Computed values

With r²SCAN with a full core hole, we obtain for an O atom (of a hydroxyl; neighbours Ga at 1.92 Å (which has 5 O), Zn at 2.09 Å (4 O), Zn at 2.13 Å (4 O); H at 0.979 Å; 0.98 Å from the defect) at interstitial H (charge +1; as a hydroxyl; nearest metals Zn at 2.4 Å, Zn at 2.4 Å, Zn at 2.4 Å, Ga at 2.4 Å and In at 2.7 Å) in amorphous InGaZnO4 of low density (5.53 g/cm³) (1 eV broadening, energy scale calibrated to ZnO's measured peak) (remark: such values missed their lab check; a learned potential made the glass) a photon energy at which the O K-edge absorption cross section first reaches 0.25 Mb of 534.07 eV, an O K-edge absorption centroid position in the 528–548 eV window of 539.32 eV, an O K-edge NEXAFS peak position (1st of 2) of 537.1 eV and an energy position of oxygen K-edge XANES peak 2 of 2 of 539.2 eV.
With r²SCAN with a full core hole, we obtain for an O atom (neighbours Ga at 1.82 Å (which has 4 O), In at 2.04 Å (6 O), In at 2.13 Å (5 O)) in amorphous In-Ga-Zn oxide (In:Ga:Zn = 2:3:1) (defect-free, quenched sample 4, 1 eV broadening, energy scale calibrated to ZnO's measured peak) (remark: such values missed their lab check; a learned potential made the glass) a photon energy at which the O K-edge absorption cross section first reaches 0.25 Mb of 531.94 eV, an O K-edge absorption centroid position in the 528–548 eV window of 538.64 eV, an O K-edge NEXAFS peak position (1st of 2) of 537.1 eV and an energy position of oxygen K-edge XANES peak 2 of 2 of 543.2 eV.
Calculations on an O atom (neighbours Ga at 1.97 Å (which has 5 O), In at 2.17 Å (5 O), In at 2.32 Å (5 O), In at 2.33 Å (5 O)) in amorphous phase of In-Ga-Zn-O with 2:2:1 cation stoichiometry (non-defective cell, melt-quench realization 6, spectrum broadened by 1 eV, photon energies calibrated using the experimental ZnO peak) with r²SCAN with half a core hole (remark: such values missed their lab check; a learned potential made the glass) yield a photon energy at which the O K-edge absorption cross section first reaches 0.25 Mb of 531.54 eV, an O K-edge absorption centroid position in the 528–548 eV window of 538.27 eV, an O K-edge NEXAFS peak position (1st of 3) of 533.0 eV, an energy position of oxygen K-edge XANES peak 2 of 3 of 535.2 eV and an energy of the 3rd of 3 peaks in the O K-edge XAS spectrum of 537.4 eV.
With r²SCAN with a full core hole, we obtain for an O atom (neighbours Zn at 2.11 Å (which has 5 O), Zn at 2.16 Å (4 O), In at 2.17 Å (5 O), In at 2.18 Å (3 O); 2.62 Å from the defect) at an O vacancy (charge 0; the missing O was bonded to 2 In and 1 Zn; nearest metals In at 1.2 Å, In at 2.1 Å, Zn at 2.2 Å, Zn at 3.1 Å and In at 3.4 Å) in amorphous In-Zn-O with In:Zn = 5:1 (smeared by 1 eV, energy axis anchored to the peak position measured for ZnO) (remark: such values missed their lab check; a learned potential made the glass) a photon energy at which the O K-edge absorption cross section first reaches 0.25 Mb of 531.09 eV, an O K-edge absorption centroid position in the 528–548 eV window of 538.38 eV, an O K-edge NEXAFS peak position (1st of 5) of 532.2 eV, an energy position of oxygen K-edge XANES peak 2 of 5 of 535.2 eV, an energy of the 3rd of 5 peaks in the O K-edge XAS spectrum of 536.9 eV and a X-ray absorption peak energy E_p (O K edge, 4th of 5 peaks) of 540.9 eV.
Calculations on an O atom (neighbours Ga at 1.88 Å (which has 5 O), Ga at 2.01 Å (5 O), In at 2.23 Å (5 O), In at 2.65 Å (6 O)) in amorphous In-Ga-O with In:Ga = 1:5 (non-defective cell, melt-quench realization 5, spectrum broadened by 1 eV, photon energies calibrated using the experimental ZnO peak) with LAK with a full core hole on r²SCAN geometries (remark: such values missed their lab check; a learned potential made the glass) yield a photon energy at which the O K-edge absorption cross section first reaches 0.25 Mb of 531.95 eV, an O K-edge absorption centroid position in the 528–548 eV window of 538.54 eV, an O K-edge NEXAFS peak position (1st of 3) of 534.0 eV, an energy position of oxygen K-edge XANES peak 2 of 3 of 538.9 eV and an energy of the 3rd of 3 peaks in the O K-edge XAS spectrum of 541.3 eV.
Calculations on an O atom (neighbours Ga at 1.87 Å (which has 5 O), Zn at 1.87 Å (3 O), Zn at 1.93 Å (4 O)) in amorphous Ga-Zn-O with Ga:Zn = 2:1 (non-defective cell, melt-quench realization 2, spectrum broadened by 1 eV, photon energies calibrated using the experimental ZnO peak) with r²SCAN with half a core hole (remark: such values missed their lab check; a learned potential made the glass) yield a photon energy at which the O K-edge absorption cross section first reaches 0.25 Mb of 531.75 eV, an O K-edge absorption centroid position in the 528–548 eV window of 539.20 eV, an O K-edge NEXAFS peak position (1st of 5) of 534.6 eV, an energy position of oxygen K-edge XANES peak 2 of 5 of 536.6 eV, an energy of the 3rd of 5 peaks in the O K-edge XAS spectrum of 540.9 eV and a X-ray absorption peak energy E_p (O K edge, 4th of 5 peaks) of 544.9 eV.
With r²SCAN with half a core hole, we obtain for the mean spectrum of 8 random O atoms in amorphous In-Ga-Zn oxide (In:Ga:Zn = 2:1:3) (defect-free, quenched sample 5, 1 eV broadening, energy scale calibrated to ZnO's measured peak) (remark: such values missed their lab check; a learned potential made the glass) a photon energy at which the O K-edge absorption cross section first reaches 0.25 Mb of 532.07 eV, an O K-edge absorption centroid position in the 528–548 eV window of 538.85 eV, an O K-edge NEXAFS peak position (1st of 2) of 534.8 eV and an energy position of oxygen K-edge XANES peak 2 of 2 of 537.9 eV.
With r²SCAN with a full core hole, we obtain for an O atom (of a hydroxyl; neighbours Ga at 1.87 Å (which has 4 O), Ga at 1.91 Å (4 O); H at 1.009 Å; 1.01 Å from the defect) at interstitial H (charge +1; as a hydroxyl; nearest metals Ga at 2.4 Å, Ga at 2.5 Å, Ga at 2.5 Å, Zn at 3.0 Å and Ga at 3.1 Å) in amorphous Ga-Zn oxide (Ga:Zn = 5:1) (1 eV broadening, energy scale calibrated to ZnO's measured peak) (remark: such values missed their lab check; a learned potential made the glass) a photon energy at which the O K-edge absorption cross section first reaches 0.25 Mb of 534.50 eV, an O K-edge absorption centroid position in the 528–548 eV window of 539.71 eV, an O K-edge NEXAFS peak position (1st of 2) of 538.4 eV and an energy position of oxygen K-edge XANES peak 2 of 2 of 540.2 eV.
With r²SCAN with a full core hole, we obtain for an O atom (neighbours Ga at 1.81 Å (which has 4 O), Ga at 1.85 Å (4 O), Zn at 1.99 Å (5 O)) in amorphous phase of In-Ga-Zn-O with 1:4:1 cation stoichiometry (non-defective cell, melt-quench realization 1, spectrum broadened by 1 eV, photon energies calibrated using the experimental ZnO peak) (remark: such values missed their lab check; a learned potential made the glass) a photon energy at which the O K-edge absorption cross section first reaches 0.25 Mb of 532.72 eV, an O K-edge absorption centroid position in the 528–548 eV window of 538.60 eV, an O K-edge NEXAFS peak position (1st of 3) of 534.6 eV, an energy position of oxygen K-edge XANES peak 2 of 3 of 536.8 eV and an energy of the 3rd of 3 peaks in the O K-edge XAS spectrum of 542.6 eV.
Calculations on an O atom (neighbours In at 2.04 Å (which has 5 O), In at 2.07 Å (5 O), In at 2.10 Å (5 O); 2.58 Å from the defect) at an O vacancy (charge +2; the missing O was bonded to 3 In and 1 Ga; nearest metals In at 2.4 Å, In at 2.5 Å, Ga at 2.7 Å, In at 2.7 Å and Ga at 3.2 Å) in amorphous In-Ga oxide (In:Ga = 1:1) (1 eV broadening, energy scale calibrated to ZnO's measured peak) with LAK with a full core hole on r²SCAN geometries (remark: such values missed their lab check; a learned potential made the glass; the structure isn't a minimum in HSE06) yield a photon energy at which the O K-edge absorption cross section first reaches 0.25 Mb of 531.16 eV, an O K-edge absorption centroid position in the 528–548 eV window of 538.37 eV, an O K-edge NEXAFS peak position (1st of 3) of 532.9 eV, an energy position of oxygen K-edge XANES peak 2 of 3 of 539.1 eV and an energy of the 3rd of 3 peaks in the O K-edge XAS spectrum of 546.6 eV.
With r²SCAN with a full core hole, we obtain for an O atom (neighbours In at 2.13 Å (which has 6 O), In at 2.27 Å (6 O), In at 2.28 Å (6 O), In at 2.35 Å (6 O)) in amorphous In-Ga-Zn oxide (In:Ga:Zn = 4:1:1) (defect-free, quenched sample 5, 1 eV broadening, energy scale calibrated to ZnO's measured peak) (remark: such values missed their lab check; a learned potential made the glass) a photon energy at which the O K-edge absorption cross section first reaches 0.25 Mb of 531.31 eV, an O K-edge absorption centroid position in the 528–548 eV window of 537.86 eV, an O K-edge NEXAFS peak position (1st of 2) of 532.9 eV and an energy position of oxygen K-edge XANES peak 2 of 2 of 539.2 eV.
With r²SCAN with half a core hole, we obtain for an O atom (neighbours Zn at 1.87 Å (which has 4 O), Zn at 1.99 Å (4 O), Zn at 2.00 Å (4 O), Zn at 2.28 Å (5 O)) in amorphous Ga-Zn-O with Ga:Zn = 1:1 (non-defective cell, melt-quench realization 4, spectrum broadened by 1 eV, photon energies calibrated using the experimental ZnO peak) (remark: such values missed their lab check; a learned potential made the glass) a photon energy at which the O K-edge absorption cross section first reaches 0.25 Mb of 531.65 eV, an O K-edge absorption centroid position in the 528–548 eV window of 538.51 eV and an energy position E_max of the only O K-edge XAS maximum of 536.2 eV.
Calculations on an O atom (neighbours In at 2.12 Å (which has 5 O), In at 2.22 Å (6 O), In at 2.26 Å (6 O), In at 2.26 Å (6 O); 2.33 Å from the defect) at an O vacancy (charge +2; the missing O was bonded to 2 In and 1 Ga; nearest metals Ga at 2.3 Å, In at 2.5 Å, In at 2.5 Å, Ga at 2.6 Å and In at 2.9 Å) in amorphous In-Ga-O with In:Ga = 3:1 (smeared by 1 eV, energy axis anchored to the peak position measured for ZnO) with LAK with a full core hole on r²SCAN geometries (remark: such values missed their lab check; a learned potential made the glass) yield a photon energy at which the O K-edge absorption cross section first reaches 0.25 Mb of 531.67 eV, an O K-edge absorption centroid position in the 528–548 eV window of 538.09 eV, an O K-edge NEXAFS peak position (1st of 2) of 533.9 eV and an energy position of oxygen K-edge XANES peak 2 of 2 of 539.0 eV.
Calculations on an O atom (neighbours Zn at 1.94 Å (which has 4 O), Zn at 1.95 Å (4 O), Zn at 2.06 Å (4 O), In at 2.07 Å (5 O)) in amorphous In-Zn-O with In:Zn = 1:2 (non-defective cell, melt-quench realization 6, spectrum broadened by 1 eV, photon energies calibrated using the experimental ZnO peak) with r²SCAN with a full core hole (remark: such values missed their lab check; a learned potential made the glass) yield a photon energy at which the O K-edge absorption cross section first reaches 0.25 Mb of 532.07 eV, an O K-edge absorption centroid position in the 528–548 eV window of 538.67 eV, an O K-edge NEXAFS peak position (1st of 2) of 537.6 eV and an energy position of oxygen K-edge XANES peak 2 of 2 of 543.9 eV.
With r²SCAN with half a core hole, we obtain for an O atom (neighbours In at 2.04 Å (which has 5 O), In at 2.15 Å (6 O), In at 2.31 Å (6 O)) in amorphous In-Ga oxide (In:Ga = 2:1) (defect-free, quenched sample 3, 1 eV broadening, energy scale calibrated to ZnO's measured peak) (remark: such values missed their lab check; a learned potential made the glass) a photon energy at which the O K-edge absorption cross section first reaches 0.25 Mb of 530.78 eV, an O K-edge absorption centroid position in the 528–548 eV window of 538.22 eV, an O K-edge NEXAFS peak position (1st of 3) of 532.9 eV, an energy position of oxygen K-edge XANES peak 2 of 3 of 536.3 eV and an energy of the 3rd of 3 peaks in the O K-edge XAS spectrum of 539.1 eV.